Calculations on Ag9Zn2Ga [P4/mmm] with BEEF-vdW yield an average DOS within approximately ±0.4 eV of the Fermi level of 0.298 states/eV per atom. Calculations on B on the N site in Ba3CrN3 [P6_3/m, #176] (1 in 12) with PBEsol yield an average DOS within approximately ±0.4 eV of the Fermi level of 0.272 states/eV per atom, a spin polarization near the Fermi level of -4.93 %, a net spin magnetic moment per cell of 1.937 μB and a maximum site-projected spin moment of 0.100 μB. With HSE06, we obtain for Ge on the C site (next to 1 Hf, 2 Nb and 3 Ta) in HfTa2Nb2C5 [C2/m, #12] (1 in 15) an average DOS within approximately ±0.4 eV of the Fermi level of 0.258 states/eV per atom. Calculations on Zr3Co4Ge4 [Immm, #71] with HSE06 yield an average DOS within approximately ±0.4 eV of the Fermi level of 0.388 states/eV per atom. With r2SCAN, we obtain for Ag substituting for Pd in PdCuZn2 [P4/mmm] (1 in 8) an average DOS within approximately ±0.4 eV of the Fermi level of 0.301 states/eV per atom. With HSE06, we obtain for Y2SnN [R-3m, #166] an average DOS within approximately ±0.4 eV of the Fermi level of 0.238 states/eV per atom. Calculations on a neutral Pt-on-Nb antisite defect (site 2 of 5) in Nb14VPt [P4/mmm, #123] (32-atom cell) with HSE06 yield an average DOS within approximately ±0.4 eV of the Fermi level of 0.760 states/eV per atom. Calculations on Mo2AlN [P6_3/mmc, #194] with PBEsol yield an average DOS within approximately ±0.4 eV of the Fermi level of 0.715 states/eV per atom. Calculations on a neutral O vacancy in ZnBi2O6 [P-31m] (27-atom cell) with PBEsol yield an average DOS within approximately ±0.4 eV of the Fermi level of 0.149 states/eV per atom. With HSEsol, we obtain for Re on the Co site in Co3Si [P6_3/mmc, #194] (1 in 18) an average DOS within approximately ±0.4 eV of the Fermi level of 0.489 states/eV per atom. Calculations on S on the N site (site 2 of 6) in Hf4Ti3CN6 [R3m, #160] (5.56% S) with r²SCAN+SOC yield an average DOS within approximately ±0.4 eV of the Fermi level of 0.345 states/eV per atom. Calculations on Se substituting for Te (4-fold site) in Zr4BTe4 [C2/m] (1 in 12) with LDA yield an average DOS within approximately ±0.4 eV of the Fermi level of 0.372 states/eV per atom. With r2SCAN, we obtain for Au [Im-3m] an average DOS within approximately ±0.4 eV of the Fermi level of 0.260 states/eV per atom. Calculations on B on the C site (site 1 of 4) in Hf7TiC8 [P4/mmm, #123] (1 in 16) with HISS yield an average DOS within approximately ±0.4 eV of the Fermi level of 0.115 states/eV per atom. Calculations on In on the Ag site (next to 6 Ag, 2 Ba and 4 Zn) in BaAg7Zn5 [Cm, #8] (1 in 14) with r2SCAN yield an average DOS within approximately ±0.4 eV of the Fermi level of 0.336 states/eV per atom. With r²SCAN+D3(BJ)-ATM, we obtain for a neutral Ca-on-Sn antisite defect in Ca2ZnSn [P4/mmm, #123] (32-atom cell) an average DOS within approximately ±0.4 eV of the Fermi level of 0.404 states/eV per atom. With LDA, we obtain for Mo on the W site (next to 6 Te) in W2V2S5Te3 [P3m1, #156] (1 in 6) an average DOS within approximately ±0.4 eV of the Fermi level of 0.447 states/eV per atom, a spin polarization near the Fermi level of -8.59 %, a net spin magnetic moment per cell of 3.202 μB and a maximum site-projected spin moment of 0.478 μB. With PBEsol, we obtain for a neutral Ag vacancy in Au3Ag [P6_3/mmc, #194] (24-atom cell) (remark: doubtful) an average DOS within approximately ±0.4 eV of the Fermi level of 0.250 states/eV per atom. Calculations on Nb3W3Ga2 [R32, #155] with r2SCAN yield an average DOS within approximately ±0.4 eV of the Fermi level of 0.874 states/eV per atom and an enthalpy of mixing ΔH_mix from the Pm-3n end members W3Ga and Nb3Ga of 0.756 meV atom⁻¹. With LDA, we obtain for neutral B at an interstitial site in Nb7Au [P4/mmm, #123] (32-atom cell) an average DOS within approximately ±0.4 eV of the Fermi level of 0.881 states/eV per atom. Calculations on W substituting for Sc in Sc3RuAl3Sn2 [P-62m] (1 in 9) with rev-vdW-DF2 yield an average DOS within approximately ±0.4 eV of the Fermi level of 0.372 states/eV per atom. With PBEsol, we obtain for Ti on the Sc site in ScCuGa2 [P4/mmm, #123] (1 in 8) an average DOS within approximately ±0.4 eV of the Fermi level of 0.480 states/eV per atom. With HISS, we obtain for O on the P site (next to 4 Cu and 3 Zr) in Zr2Cu2P3 [P-1, #2] (1 in 12) an average DOS within approximately ±0.4 eV of the Fermi level of 0.253 states/eV per atom. With PBEsol, we obtain for Bi on the Pt site in L12 CrPt3 (1 in 24) an average DOS within approximately ±0.4 eV of the Fermi level of 1.006 states/eV per atom, a spin polarization near the Fermi level of 65.28 % and a maximum site-projected spin moment of 2.909 μB. With BEEF-vdW, we obtain for Sr on the Ca site (next to 6 Au and 2 Pd) in Ca6PdAu5 [C2/m, #12] (1 in 18) an average DOS within approximately ±0.4 eV of the Fermi level of 0.580 states/eV per atom. With PBEsol, we obtain for Sc4SnGeSe2 [P2/m] an average DOS within approximately ±0.4 eV of the Fermi level of 0.365 states/eV per atom and an enthalpy of mixing ΔH_mix from the R-3m end members Sc2GeSe and Sc2SnSe of 19.07 meV atom⁻¹. With LDA, we obtain for Cd substituting for Al in La4AlSn3 [Pmm2] (1 in 4) an average DOS within approximately ±0.4 eV of the Fermi level of 0.869 states/eV per atom. Calculations on Sc5InSb2Te4 [P1, #1] with PBEsol yield an average DOS within approximately ±0.4 eV of the Fermi level of 0.474 states/eV per atom and an enthalpy of mixing ΔH_mix from the C2/c end members Sc3SbTe2 and In3SbTe2 of 15.25 meV atom⁻¹. With BEEF-vdW, we obtain for Hg substituting for Zn in Cu2ZnGeSTe3 [Cm] (1 in 4) an average DOS within approximately ±0.4 eV of the Fermi level of 0.151 states/eV per atom. With PBEsol, we obtain for a neutral C interstitial in delafossite PdCoO2 [R-3m] (28-atom cell) an average DOS within approximately ±0.4 eV of the Fermi level of 0.308 states/eV per atom. Calculations on a neutral F vacancy in LaRhPF [P4/nmm, #129] (32-atom cell) with PBEsol yield an average DOS within approximately ±0.4 eV of the Fermi level of 0.504 states/eV per atom. With HSE06, we obtain for Mn substituting for Cr (site 3 of 4) in TlCr3Se5 [P-1] (1 in 12) an average DOS within approximately ±0.4 eV of the Fermi level of 0.113 states/eV per atom, a spin polarization near the Fermi level of 88.36 %, a net spin magnetic moment per cell of 37 μB and a maximum site-projected spin moment of 4.278 μB.